Simulation summary

LDA + Kubo-Greenwood on PBEsol geometries predicts that a random distribution of Al on the Mo sublattice of Al5Mo (R-3c, #167) (38% of Mo sites, equivalent to 6.2 per 100 total lattice sites, no thermal vibrations, isotropic average) (remark: not checked against measurements) has a residual resistivity ρ_0 of 99.5 uOhm cm and a residual electrical resistivity normalized by defect concentration of 16 μΩ cm per % of sites. PBEsol + Kubo-Greenwood predicts that a random distribution of interstitial hydrogen in tungsten (Im-3m, #229) (defect-to-lattice-site ratio 12.0:100, frozen ions, orientationally averaged) (remark: not checked against measurements) has a residual resistivity ρ_0 of 8.6 uOhm cm and a residual electrical resistivity normalized by defect concentration of 0.72 μΩ cm per % of sites. LDA + Kubo-Greenwood on PBEsol geometries gives TiC with an amorphous structure (liquid-quenched, without atomic vibrations) (remark: the same calculation in r2SCAN missed its lab check on glasses; some light atoms bonded to each other; not fully relaxed; a learned potential made the glass) a residual resistivity of 230 uOhm cm. r2SCAN + Kubo-Greenwood on PBEsol geometries gives Hf2Si with an amorphous structure (liquid-quenched, without atomic vibrations) (remark: this method missed its lab check on glasses; not fully relaxed; a learned potential made the glass) a residual resistivity of 205 uOhm cm. LDA + Kubo-Greenwood on PBEsol geometries gives a random distribution of Al on the Ta sublattice of tantalum (Im-3m, #229) (defect-to-lattice-site ratio 3.0:100, frozen ions, orientationally averaged) (remark: not checked against measurements) a residual resistivity ρ_0 of 15.8 uOhm cm and a residual electrical resistivity normalized by defect concentration of 5.3 μΩ cm per % of sites. PBEsol + Kubo-Greenwood gives randomly placed interstitial N atoms in RuAl (Pm-3m) (2.8 per 100 lattice sites, atoms at rest, averaged over directions) (remark: not checked against measurements) a residual resistivity ρ_0 of 11.2 uOhm cm and a residual electrical resistivity normalized by defect concentration of 4.0 μΩ cm per % of sites. r2SCAN + Kubo-Greenwood on PBEsol geometries predicts that randomly placed N vacancies in Ta2N (P-3m1) (6.1 per 100 lattice sites, or 18% of the N sites, atoms at rest, averaged over directions) (remark: not checked against measurements; a cell changed shape, which a film might not allow) has a residual resistivity ρ_0 of 77.6 uOhm cm and a residual electrical resistivity normalized by defect concentration of 13 μΩ cm per % of sites. PBEsol + Kubo-Greenwood predicts that a random distribution of interstitial hydrogen in rhodium aluminide (Pm-3m, #221) (defect-to-lattice-site ratio 6.1:100, frozen ions, orientationally averaged) (remark: not checked against measurements) has a residual resistivity ρ_0 of 25.0 uOhm cm and a residual electrical resistivity normalized by defect concentration of 4.1 μΩ cm per % of sites. PBEsol + Kubo-Greenwood gives randomly distributed Si vacancies in ruthenium monosilicide (Pm-3m, #221) (24% of Si sites, equivalent to 11.8 per 100 total lattice sites, no thermal vibrations, isotropic average) (remark: not checked against measurements) a residual resistivity ρ_0 of 62.2 uOhm cm and a residual electrical resistivity normalized by defect concentration of 5.3 μΩ cm per % of sites. r2SCAN + Kubo-Greenwood on PBEsol geometries predicts that a random distribution of interstitial nitrogen in titanium (P63/mmc, #194) (defect-to-lattice-site ratio 3.1:100, frozen ions, orientationally averaged) (remark: not checked against measurements; the extrapolation to zero broadening is over 20% unsure) has a residual resistivity ρ_0 of 33.1 uOhm cm and a residual electrical resistivity normalized by defect concentration of 11 μΩ cm per % of sites. PBEsol + Kubo-Greenwood predicts that a random distribution of interstitial carbon in tungsten disilicide (I4/mmm, #139) (defect-to-lattice-site ratio 5.8:100, frozen ions, orientationally averaged) (remark: not checked against measurements; the true value may be far higher, owing to localization; the host has few or slow carriers, so it may be off severalfold; the interstitials may not be on their most stable site; another site could change it twofold or more) has a residual resistivity ρ_0 of 265 uOhm cm and a residual electrical resistivity normalized by defect concentration of 46 μΩ cm per % of sites. LDA + Kubo-Greenwood on PBEsol geometries predicts that ZrAl with an amorphous structure (liquid-quenched, without atomic vibrations) (remark: the same calculation in r2SCAN missed its lab check on glasses; a learned potential made the glass) has a residual resistivity of 179 uOhm cm. r2SCAN + Kubo-Greenwood on PBEsol geometries predicts that randomly distributed Sc vacancies in scandium trialuminide (Pm-3m, #221) (23% of Sc sites, equivalent to 5.8 per 100 total lattice sites, no thermal vibrations, isotropic average) (remark: not checked against measurements) has a residual resistivity ρ_0 of 57.2 uOhm cm and a residual electrical resistivity normalized by defect concentration of 9.9 μΩ cm per % of sites. LDA + Kubo-Greenwood on PBEsol geometries gives a random distribution of Pt on the Ni sublattice of nickel monosilicide (Pnma, #62) (6% of Ni sites, equivalent to 3.1 per 100 total lattice sites, no thermal vibrations, isotropic average) (remark: not checked against measurements; the extrapolation to zero broadening is over 20% unsure) a residual resistivity ρ_0 of 6.9 uOhm cm and a residual electrical resistivity normalized by defect concentration of 2.2 μΩ cm per % of sites. LDA + Kubo-Greenwood on PBEsol geometries predicts that randomly placed interstitial C atoms in Cu (Fm-3m) (12.0 per 100 lattice sites, atoms at rest, averaged over directions) (remark: not checked against measurements) has a residual resistivity ρ_0 of 96.1 uOhm cm and a residual electrical resistivity normalized by defect concentration of 8.0 μΩ cm per % of sites. PBEsol + Kubo-Greenwood predicts that randomly placed Al atoms on Ni sites in NiAl (Pm-3m) (11.8 per 100 lattice sites, or 24% of the Ni sites, atoms at rest, averaged over directions) (remark: not checked against measurements; a cell changed shape, which a film might not allow) has a residual resistivity ρ_0 of 42.4 uOhm cm and a residual electrical resistivity normalized by defect concentration of 3.6 μΩ cm per % of sites. LDA + Kubo-Greenwood on PBEsol geometries gives a random distribution of H on the N sublattice of tantalum nitride (P-6m2, #187) (6% of N sites, equivalent to 2.9 per 100 total lattice sites, no thermal vibrations, isotropic average) (remark: not checked against measurements; unreliable and perhaps mostly an artifact, as the method gives even the perfect crystal a sizable resistivity; the host has few or slow carriers, so it may be off severalfold) a residual resistivity ρ_0 of 492 uOhm cm and a residual electrical resistivity normalized by defect concentration of 170 μΩ cm per % of sites. PBEsol + Kubo-Greenwood predicts that randomly placed interstitial O atoms in RhSi (Pnma) (3.0 per 100 lattice sites, atoms at rest, averaged over directions) (remark: not checked against measurements; may be somewhat high, as the method gives the perfect crystal a resistivity too; the host has few or slow carriers, so it may be off severalfold; many defects may have changed form on relaxing) has a residual resistivity ρ_0 of 169 uOhm cm and a residual electrical resistivity normalized by defect concentration of 56 μΩ cm per % of sites. LDA + Kubo-Greenwood on PBEsol geometries predicts that TiSi with an amorphous structure (liquid-quenched, without atomic vibrations) (remark: the same calculation in r2SCAN missed its lab check on glasses; a learned potential made the glass) has a residual resistivity of 197 uOhm cm. PBEsol + Kubo-Greenwood gives randomly distributed C vacancies in tungsten carbide (P-6m2, #187) (12% of C sites, equivalent to 5.9 per 100 total lattice sites, no thermal vibrations, isotropic average) (remark: not checked against measurements; the extrapolation to zero broadening is over 20% unsure) a residual resistivity ρ_0 of 113 uOhm cm and a residual electrical resistivity normalized by defect concentration of 19 μΩ cm per % of sites. r2SCAN + Kubo-Greenwood on PBEsol geometries gives randomly distributed V vacancies in vanadium disilicide (P6222, #180) (37% of V sites, equivalent to 12.2 per 100 total lattice sites, no thermal vibrations, isotropic average) (remark: not checked against measurements; the host has few or slow carriers, so it may be off severalfold) a residual resistivity ρ_0 of 208 uOhm cm and a residual electrical resistivity normalized by defect concentration of 17 μΩ cm per % of sites. LDA + Kubo-Greenwood on PBEsol geometries predicts that randomly placed O atoms on N sites in W2N (I41/amd) (6.2 per 100 lattice sites, or 19% of the N sites, atoms at rest, averaged over directions) (remark: not checked against measurements) has a residual resistivity ρ_0 of 34.6 uOhm cm and a residual electrical resistivity normalized by defect concentration of 5.5 μΩ cm per % of sites. r2SCAN + Kubo-Greenwood on PBEsol geometries predicts that antisite mixing between the sublattices of IrAl (Pm-3m, #221) (chemical long-range order 0.91 on a scale from 0 for random to 1 for ordered, stationary atoms, mean over directions) (remark: not checked against measurements; over 15% unsure, as the sampled cells differ; spin-orbit coupling, which is left out, would probably raise it; a cell changed shape, which a film might not allow) has a residual resistivity ρ_0 of 191 uOhm cm. LDA + Kubo-Greenwood on PBEsol geometries gives a random distribution of Al on the Ti sublattice of Al2Ti (Cmmm, #65) (19% of Ti sites, equivalent to 6.2 per 100 total lattice sites, no thermal vibrations, isotropic average) (remark: not checked against measurements) a residual resistivity ρ_0 of 107 uOhm cm and a residual electrical resistivity normalized by defect concentration of 17 μΩ cm per % of sites.